K$_{2}$B$_{2}$S$_{7}$ (C2/c), T = 300 K | r2SCAN | lattice thermal conductivity 1.2 W/(m K) | isotopically pure lattice thermal conductivity 1.2 W/(m K) | lattice thermal conductivity in 100 nm grains 1.0 W/(m K) | lattice thermal diffusivity 0.84 mm²/s | isochoric heat capacity 1.46 MJ/(m³ K) | heat capacity weighted anharmonic linewidth percent of frequency 3.0
Zr$_{3}$PbO$_{8}$ (I-42m), free holes | HSE06 + SOC | Seebeck coefficient at 900 K (doping 1e+18 per cm³) 863 μV/K | Seebeck coefficient at 900 K (doping 1e+19 per cm³) 665 μV/K | Seebeck coefficient at 900 K (doping 1e+20 per cm³) 468 μV/K | Seebeck coefficient at 900 K (doping 1e+21 per cm³) 278 μV/K
ordered Ge$_{0.1875}$Si$_{0.8125}$ (P1) | r²SCAN + SOC (remark: The undoped crystal's own electrons and holes change the coefficient by 10 μV/K or more up to 10¹⁹ per cm³ at 900 K, and the second set's often at heavier doping and lower temperature too. Those values hang on the gap, and on giving electrons and holes the same relaxation time. r2SCAN usually makes a gap too narrow. HSE06 gives these bands a gap of 1.07 eV) | undoped Seebeck coefficient (best conducting, 600 K) -72 μV/K | undoped Seebeck coefficient (best conducting, 900 K) -22 μV/K | undoped Seebeck coefficient (second, 600 K) -92 μV/K | undoped Seebeck coefficient (second, 900 K) -38 μV/K | undoped Seebeck coefficient (third, 600 K) -59 μV/K | undoped Seebeck coefficient (third, 900 K) 18 μV/K
BErNi4 (P6/mmm, no. 191) | r2SCAN | plasma energy (a) 3.0 eV | plasma energy (c) 4.9 eV
ThK$_{5}$F$_{9}$ (Cmc2$_{1}$) | r2SCAN (remark: signs depend on the cell's orientation) | piezoelectric stress coefficient (e15) 0.02 C/m² | piezoelectric stress coefficient (e24) 0.08 C/m² | piezoelectric stress coefficient (e31) -0.06 C/m² | piezoelectric stress coefficient (e32) 0.24 C/m² | piezoelectric stress coefficient (e33) 0.07 C/m²
K$_{2}$Mg(CO$_{3}$)$_{2}$ (potassium magnesium carbonate) (R-3m), T = 300 K | r2SCAN | frequency below which heat is carried in 100 nm grains (50%) 83 cm-1 | frequency below which heat is carried in 100 nm grains (90%) 221 cm-1
RhSeF (C2/m), T = 600 K | r²SCAN+rVV10 | lattice thermal conductivity (a) 3.1 W/(m K) | lattice thermal conductivity (b) 14 W/(m K) | lattice thermal conductivity (c) 7.9 W/(m K)
TaZnO$_{3}$ (P-1) | r2SCAN | electronic permittivity 5.41 | ionic permittivity 21.5 | refractive index 2.33 | birefringence 0.331 | reflectance below the gap 0.159 | electronic polarisability 9.72 Å³ per formula unit
Mg2SnNb2O8 (C2/c) | r2SCAN (remark: has imaginary modes) | most imaginary phonon frequency -62 cm-1 | highest phonon frequency 820 cm-1 | highest longitudinal phonon frequency at gamma 820 cm-1
BaSe2F10 (C2/c), electrons | HSE06 + SOC | highest power factor over relaxation time (300 K) 9.3 ×10¹⁰ W/(m K² s) | highest power factor over relaxation time (600 K) 14 ×10¹⁰ W/(m K² s) | highest power factor over relaxation time (900 K) 15 ×10¹⁰ W/(m K² s)
Ga$_{5}$CuSe$_{8}$ (P-42m) | r2SCAN | rms displacement along one axis at 298 K (Cu) 0.132 Å | rms displacement along one axis at 298 K (Ga) 0.101 Å | rms displacement along one axis at 298 K (Se) 0.100 Å
Al$_{4}$BaSb$_{2}$O$_{12}$ (I4/m) | r2SCAN | rms displacement along one axis at 298 K (Ba) 0.092 Å | rms displacement along one axis at 298 K (Al) 0.059 Å | rms displacement along one axis at 298 K (Sb) 0.051 Å | rms displacement along one axis at 298 K (O) 0.067 Å
CuZnRhF6 (P42nm), at 300 K | r2SCAN | lattice thermal conductivity within one 100 nm grain (a) 2.5 W/(m K) | lattice thermal conductivity within one 100 nm grain (b) 2.5 W/(m K) | lattice thermal conductivity within one 100 nm grain (c) 2.6 W/(m K)
Cu$_{2}$SiS$_{3}$ (Imm2) | r2SCAN | largest shear thickness coupling k2 0.6 % | largest clamped film e31f 0.24 C/m² | largest harvesting figure 0.7 GPa
LaAs$_{2}$P (Pm), T = 300 K | r2SCAN | frequency below which heat is carried in 100 nm grains (50%) 72 cm-1 | frequency below which heat is carried in 100 nm grains (90%) 139 cm-1
perovskite VHoO$_{3}$, T = 600 K | r²SCAN+U | cubic forces at classical thermal displacements percent of harmonic 21 | four phonon percent of heat carrying phonons scattering 11 | tunnelling percent of conductivity 19
Sr2GeSe4 (P21) | r²SCAN+rVV10 | calculated non-polar reference's band gap 1.75 eV
SnAgTm (P6$_{3}$mc) | HSE06 | undoped carriers of each sign (300 K) 4.6e+20 per cm³ | undoped carriers of each sign (600 K) 4.8e+20 per cm³ | undoped carriers of each sign (900 K) 5.1e+20 per cm³
Ti$_{2}$ZrPb$_{3}$O$_{9}$ (Pmm2) | r2SCAN | calculated non-polar reference's band gap 1.96 eV
ScAlN2 (Pmc21) | r2SCAN | rms displacement along one axis (N, 0 K) 5.2 pm | rms displacement along one axis (N, 300 K) 7.0 pm | rms displacement along one axis (Al, 0 K) 4.4 pm | rms displacement along one axis (Al, 300 K) 6.4 pm | rms displacement along one axis (Sc, 0 K) 4.0 pm | rms displacement along one axis (Sc, 300 K) 6.6 pm
V$_{2}$ZrSr$_{3}$O$_{9}$ (C2) | r²SCAN+U and HSE06 | strongest infrared line 265 cm-1 | strongest infrared line's intensity 2738 km/mol | total infrared intensity 24750 km/mol | highest polar longitudinal frequency 843 cm-1
Zr2TiPd4Sb4 (I-42m) | r2SCAN | elastic constant (C11) 159 GPa | elastic constant (C12) 91.1 GPa | elastic constant (C13) 88.8 GPa | elastic constant (C33) 164 GPa | elastic constant (C44) 49.6 GPa | elastic constant (C66) 57.1 GPa
ordered In$_{0.5}$Al$_{0.5}$Sb (P-4m2) | r2SCAN | Frohlich binding (hole) 3 meV | Frohlich binding (electron) 2 meV
Na2Sn(OH)6 (R-3), electrons | HSE06 + SOC | highest power factor over relaxation time (300 K) 2.8 ×10¹⁰ W/(m K² s) | highest power factor over relaxation time (600 K) 7.8 ×10¹⁰ W/(m K² s) | highest power factor over relaxation time (900 K) 14 ×10¹⁰ W/(m K² s)